Computed values

According to DFT (r2SCAN), trigonal BaHf(AsO4)2 in P-3 has a m* of holes parallel to the (001) plane of 4.1 m_e and a hole effective mass along the c axis of 6.2 m_e.
According to r2SCAN+U, orthorhombic CaCoF4 in Cmmm has an effective mass of holes in the a direction of 19 m_e and a hole effective mass along the c axis of 37 m_e.
According to DFT (r2SCAN), Na4Sc3RuO8 in R-3m has a m* of holes parallel to the (001) plane of 3.1 m_e and a hole effective mass along the c axis of 15 m_e.
At the DFT (r2SCAN) level, triclinic Cu3ZnV4O14 in P1 shows a hole eff. mass (6° from [1−1−1]) of 4.7 m_e, a hole eff. mass (7° from [1−11]) of 8.1 m_e and a hole eff. mass (19° from [110]) of 17 m_e.